First-principles data

MgTlO6I [P312], (11-20) surface, 10.4 Å film by DFT (PBEsol) → theoretical lowest direct bandgap 0.352 eV
NaBH4 [P42/nmc], (001) surface, 11.6 Å film by HSE06 hybrid DFT → theoretical lowest direct bandgap 7.028 eV
CaO4Cl2 [Ccce], two-dimensional (2D) nanosheet, layer count 2 by HISS → theoretical lowest direct bandgap 5.614 eV
BaAu2GeTe4 [I222], (010) surface, 7.9 Å film by HSE06 hybrid DFT → theoretical lowest direct bandgap 1.944 eV